yttrium iron iodide (Y6FeI10) (space group #2) | r²SCAN+rVV10 | magnetic moment: 0.12 μB per atom
intermetallic TiZn5 (space group #71) | r2SCAN meta-GGA | magnetic moment: 0.00 μB per atom